First-principles data

SevenNet-0 (machine-learned potential) run on GaAl3In4O12 (P-1) finished: Voigt–Reuss–Hill shear modulus = 81.34 GPa, E_VRH = 210.8 GPa, Poisson's ratio (Voigt–Reuss–Hill average) = 0.295, speed of sound (longitudinal, polycrystalline) = 6.610 km/s, transverse elastic wave velocity in the polycrystal = 3.561 km/s, θD^el = 542.6 K
revTPSS run on Hf3Si2 (P4/mbm) finished: DOS within ~0.2 eV of EF = 0.708 states/eV per atom
PET-OMat-S (machine-learned potential) run on Li2SnO3 (Cmmm), +1.2% uniaxial strain along [100] finished: lowest zone-centre optic mode frequency (negative when imaginary) = 226.2 cm-1
GGA-PBEsol run on Al5AgNi4 (P4/mmm) finished: cell volume per atom = 13 Å3/atom